Q: What does r²SCAN-D4//PBE0-D3(BJ) give for the gas-phase reaction PtBr3 → PtBr2 + Br (remark: not checked against measurements; spin-orbit coupling is treated only roughly)?
A: The bond dissociation enthalpy at 298 K is 165.2 kJ/mol.

Task: estimate the CCSD(T)//ωB97X-D3(BJ) result for the gas-phase dissociative electron attachment e⁻ + TiCl2Br2 → TiCl2Br + Br⁻ (remark: not checked against measurements; some of this molecule's thresholds have a large triples correction).
Answer: thermochemical threshold energy at 0 K 0.05 eV

Q: What does RPBE on r²SCAN geometries give for Al impurity in Ir (space group Fm-3m) (remark: the same calculation in r2SCAN missed its lab check on differences between solutes)?
A: The equilibrium activation energy of diffusion by vacancies, from its most stable site is 3.76 eV.

Q: What does transition-state theory on HSE06-D3(BJ)//r²SCAN+rVV10 give for the reaction [C4H11N]* + HfCl4 → [C4H11N]·HfCl4 at a full inhibitor layer of butylamine (bound by BuNH2 → C4H11N*; 1.7 per nm²), less one molecule per cell, on amorphous Si3N4, surface groups: 4.3 NH2/nm² + 4.3 NH/nm² (at a gas pressure of 10 Pa, in a 1.16 nm² simulation cell) (remark: not checked against measurements; its edge-sharing tetrahedra may be unusually reactive; one patch of a glass that a learned potential made; the reference layer relaxed to a lower form; the slab has a lower form; with estimated vibrations)?
A: The log10 of the rate constant of the reaction from the adsorbed state in s⁻¹ (250 °C) is -10.1.

Task: estimate the r²SCAN-D4//ωB97X-D3(BJ) result for the gas-phase dissociative ionization e⁻ + SeCl(OiPr) → Se(OiPr)⁺ + Cl + 2 e⁻ (remark: not checked against measurements).
Answer: thermochemical threshold energy at 0 K 10.94 eV

Task: estimate the PBEsol ΔSCF on r²SCAN+rVV10 geometries result for an S atom (in F3S; bonded to 3 F, and to Si of the surface) of reacted SF6 (split into F3S (on Si) and 3 × F (on Ti)) on clean C54-TiSi2(001) (areal coverage of 0.64 per square nanometer) (remark: its lab check passed, but had no case like this; the thin slab distorts; the surface is metastable, as it has a lower form; other products may be lower).
Answer: core-level S 2p3/2 binding energy (from the Fermi level, calibrated to one measured line) 166.38 eV

Task: estimate the HSE06 ΔSCF on r²SCAN geometries result for an O atom (neighbours Ga at 1.90 Å (which has 4 O), Zn at 1.96 Å (3 O), Zn at 2.03 Å (5 O), Zn at 2.07 Å (3 O); 2.93 Å from the defect) at an O vacancy (charge 0; the missing O was bonded to 1 Ga and 3 Zn; nearest metals Ga at 1.6 Å, Zn at 1.6 Å, Zn at 1.9 Å, Zn at 2.5 Å and Zn at 3.3 Å) in amorphous mixed oxide of indium, gallium and zinc in the atomic proportions 1:3:6 (remark: not checked against measurements; a learned potential made the glass).
Answer: core-level O 1s binding-energy shift (relative to its element's mean in the defect-free film) 0.26 eV

Q: What does HSE give for an O vacancy near the interface of amorphous HfO2 on amorphous Al2O3 (0.5 Å into the amorphous Al2O3 from interface 2, at a site bonded to 2 Al + 1 Hf) (remark: one site in one model; a metastable level; the glass itself may hold the carrier; this method missed its lab check)?
A: The transition level above valence band of amorphous HfO2 (0/-1) is 5.03 eV, the transition level below conduction band of amorphous HfO2 (0/-1) is 0.52 eV, the transition level above valence band of amorphous Al2O3 (0/-1) is 4.81 eV, the transition level below conduction band of amorphous Al2O3 (0/-1) is 0.63 eV, the transition level above valence band of amorphous HfO2 (-1/-2) is 4.89 eV and the transition level below conduction band of amorphous HfO2 (-1/-2) is 0.67 eV.

Task: estimate the harmonic transition-state theory on rev-vdW-DF2 result for the reaction SiHBr* → SiBr* + H* on Si-terminated TiSi(210) (axes b < c < a) (remark: this method missed its lab check on barriers).
Answer: log10 of the forward rate constant in s⁻¹ (200 °C) 8.9, log10 of the forward rate constant in s⁻¹ (300 °C) 9.7, log10 of the forward rate constant in s⁻¹ (400 °C) 10.3 and log10 of the backward rate constant in s⁻¹ (300 °C, per site at unit coverages) 11.4

Task: estimate the r²SCAN result for SiO2 (space group P3121) (α-quartz structure, in biaxial tension in (10-10), equal strains in the plane, free along its normal) (remark: past the peak, where the crystal may have given way).
Answer: mean in-plane true stress (at 23% biaxial strain) 15.0 GPa

Q: What does GGA-PBEsol give for Si at the coincidence interface of Cu(111) with Ta-terminated trigonal Ta2N(0001) (one solute atom per 0.72 nm², matched at 13:9 surface cells, rotated by 13.9°, Ta2N strained by -1.2% and -1.2%) (remark: the same calculation in r2SCAN missed its lab check; an idealized interface, with no sites tried inside the Ta2N; the conductor would break within itself first)?
A: The Rice-Wang change in the work of separation per solute atom (negative if embrittling) (solute on the Cu fracture surface) is 0.04 eV.

Q: What does rev-vdW-DF2 give for *SiHOCH(CH2N(CH3)2)(CH3) dissociation to *dmap + *SiH on the Ni termination of δ-Ni2Si(100) (unit cell with b < a < c) (dmap: 1-dimethylamino-2-propoxide)?
A: The O-Si distance in the transition state (breaking bond) is 2.46 Å, the magnitude of the transition state's imaginary frequency (rigid slab) is 60 cm-1, the net Bader charge on the adsorbate in the transition state is -0.27 e and the zero-point correction to the forward barrier is -0.02 eV.